First-principles data

DFT (LDA) run on ordered Mg0.5Zn0.5Se (P-6m2, #187), +1% uniaxial strain along [0001] finished: elastic strain energy = 0.550 meV atom⁻¹, uniaxial stress (+ tensile, − compressive) = 0.801 GPa
MACE-MPA-0 (machine-learned potential) run on Ca2ZnSb2 (C2/m), +1% biaxial strain in the (010) plane finished: elastic strain energy = 1.216 meV atom⁻¹, average of the two in-plane principal stresses (tension taken as positive) = 0.692 GPa
PET-OMat-S (machine-learned potential) run on MgCaSb (I4/mmm, #139), -3% uniaxial strain along [001] finished: elastic strain energy = 6.936 meV atom⁻¹, uniaxial stress (+ tensile, − compressive) = -2.808 GPa
PET-MAD-S 1.6 (machine-learned potential) run on La2SbSe (Fd-3m, #227), +1.2% biaxial strain in the (001) plane finished: elastic strain energy = 4.200 meV atom⁻¹, average of the two in-plane principal stresses (tension taken as positive) = 1.730 GPa